DFT results

## Ba$_{3}$YInS$_{6}$ in R$\bar{3}$c, at 600 K
r2SCAN+rVV10 results
frequency below which heat is carried in 100 nm grains (50%): 46 cm-1
frequency below which heat is carried in 100 nm grains (90%): 165 cm-1

## Cs3AlGe2O7 in C2/c, at 300 K
r2SCAN results
median speed (heat carriers along the worst direction): 1.1 km/s
median lifetime (heat carriers along the worst direction): 14 ps